Task: estimate the ωB97X-D3(BJ) result for the gas-phase abstraction Cu(iPr-amd) + H → Cu(CH3CH(CH3)NC(CH2)NCH(CH3)CH3) + H2 (iPr-amd: N,N'-diisopropylacetamidinate).
Answer: length of the reacting C–H bond in the first reactant 1.10 Å, C–H Mayer bond order in the first reactant (reacting bond) 0.94, Cu Hirshfeld charge (first reactant) 0.36 e and reaction-centre C charge in the first reactant by Hirshfeld partitioning -0.11 e

Q: What does ωB97X-D3(BJ) give for the reactant complex of the gas-phase abstraction Ru(C6H6)(chd) + CH3 → Ru(cyclo[CH2CHCHCHCHCH])(C6H6) + CH4 (doublet; chd: 1,3-cyclohexadiene)?
A: The length of the C–H bond that is cleaved in the reaction is 1.10 Å, the bond order (Mayer) of the C–H bond broken on going from reactants to products is 0.94, the C–H separation for the bond created by the reaction is 3.18 Å and the Mayer bond order of the new C–H bond made by the reaction is 0.00.